Simulation summary

formula & space group & system & observed & method & remark & result \\
\hline
hexagonal Hf2 S1 & No. 194 & - & - & HSE06 & - & computed energy gap 0.00 eV \\
tetragonal Pd1 Ta5 & No. 123 & - & - & PET-OMAD-S (machine-learned potential) & without LO-TO splitting & top zone-centre optical mode 173 1/cm \\
orthorhombic Hf1 O2 & No. 60 & - & - & GLLB-SC & doubtful & orientationally averaged effective hole mass (harmonic average) 2.888 mₑ \\
monoclinic O8 P2 Rb1 Ta1 & No. 12 & under uniaxial strain of +0.5% in the [001] direction & - & AM05 & - & computed energy gap 3.44 eV \\
orthorhombic Se & No. 20 & under uniaxial strain of -3% in the [010] direction & unstrained Se (P3121): band gap = 1.81 eV & HSE12 & - & computed energy gap 1.93 eV \\
tetragonal Al2 Cu1 Ni1 Ru2 & No. 99 & under uniaxial strain of -1% in the [100] direction & - & PBEsol & - & atomic volume 12.5 Å³/atom \\
rhombohedral As1 Ba2 Ga1 Pd6 & No. 166 & - & - & LAK & - & density of states within about 0.2 eV of the Fermi energy 0.285 states/eV per atom \\
monoclinic C₆H₃Cl₃ & No. 15 & (001) biaxial strain, ε = -1.6% & - & r²SCAN+rVV10 & - & computed smallest direct gap 3.869 eV \\
tetragonal Bi1 Ga1 O2 S1 & No. 99 & - & - & LDA & - & incompressibility 111 GPa \\
Co2Ag3Al2 & C2/m & -2.4% biaxial strain in the (001) plane, other dimensions held & - & WC & - & density of states within about 0.2 eV of the Fermi energy 0.643 states/eV per atom \\
triclinic ordered BeAl₀.₅Ga₀.₅SiP₃ & No. 1 & - & - & HSE06 & - & computed energy gap 2.07 eV \\
Ag6Ge2O7 & P21 & - & - & r²SCAN & - & computed smallest direct gap 0.420 eV \\
Sb6SeS5 & P1 & at 0.5 GPa & - & rev-vdW-DF2 & - & density of states within about 0.4 eV of the Fermi energy 0.175 states/eV per atom \\
Hf4V2Ge5 & Ibam & - & - & PET-OMat-S (machine-learned potential) & - & incompressibility 139 GPa \\
cubic F3 In1 Ta1 & No. 221 & - & - & r²SCAN & doubtful: a missing or small moment may come from starting with too little spin, or none & theoretical density 7.495 g/cm3; nearest-neighbor distance averaged over all atoms 2.315 Å; unit cell dimension a 4.276 Å; ⟨dNN⟩ (Ta site, 6-fold coordination) 2.138 Å \\
tetragonal Ag6 Na1 Sn2 & No. 123 & - & - & PBEsol & - & E_f 0.00 eV/atom \\
monoclinic Au2 Ca4 O1 & No. 11 & - & - & MACE-MPA-0 (machine-learned potential) & - & atomic volume 26.7 Å³/atom \\
hexagonal C1 Te1 V2 & No. 194 & - & - & HSE12s & - & incompressibility 161 GPa \\
Cs2AgAuS2 & Ama2 & - & - & MS1 & doubtful: it includes the strain energy of another functional's geometry & relative energy vs. the P-6m2 ordering with 0% heteroatomic pairs 4.438 meV per atom \\
hexagonal Cu1 K2 & No. 191 & - & - & r²SCAN & - & atomic volume 35.9 Å³/atom \\
trigonal Ag2 Ca1 La1 Pb2 & No. 164 & same cell size and shape as CaLaCu₂Pb₂ & - & PBEsol & - & density of states within about 0.2 eV of the Fermi energy 0.407 states/eV per atom \\
orthorhombic S1 Ti2 Zr1 & No. 63 & - & - & PET-OMat-S (machine-learned potential) & without LO-TO splitting & top zone-centre optical mode 349 1/cm \\
hexagonal Pt2 Sn1 U1 & No. 194 & (0001) biaxial strain, ε = +1.6% & - & r²SCAN & doubtful: the cell isn't fully relaxed & atomic volume 22.2 Å³/atom \\
tetragonal Ti4 W5 & No. 139 & - & - & PBEsol & - & single-crystal elastic constant C33 319.6 GPa; single-crystal elastic constant C44 52.28 GPa; Poisson's ratio (Voigt–Reuss–Hill average) 0.365; speed of sound (longitudinal, polycrystalline) 4.711 km/s; vt (polycrystal) 2.174 km/s; Debye temperature ΘD from the average sound velocity 290.6 K \\